Computed values

Within DFT (r2SCAN), interstitial Ru in amorphous Cu50Zr50 (relaxed from the largest voids, mean over sites) (remark: not checked against measurements; a learned potential made the glass; some hops end in hardly any well) is found to have an E_sol at the saddle point of the easiest hop, referenced to bulk Ru of 0.06 eV. Within DFT (r2SCAN), interstitial Ta in amorphous Cu50Ta50 (relaxed from the largest voids, mean over sites) (remark: not checked against measurements; a learned potential made the glass; other atoms move most in some hops) is found to have an E_sol at the saddle point of the easiest hop, referenced to bulk Ta of 2.26 eV. interstitial La in amorphous Ru50Ta50 (relaxed from the largest voids, mean over sites) was studied in RPBE on r2SCAN geometries (remark: not checked against measurements; a learned potential made the glass; other atoms move most in some hops), where its E_sol at the saddle point of the easiest hop, referenced to bulk La equals 3.45 eV. Within DFT (r2SCAN), interstitial Ti in amorphous Cu50Ta50 (relaxed from the largest voids, mean over sites) (remark: not checked against measurements; a learned potential made the glass; some hops end in hardly any well) is found to have an E_sol at the saddle point of the easiest hop, referenced to bulk Ti of 1.78 eV.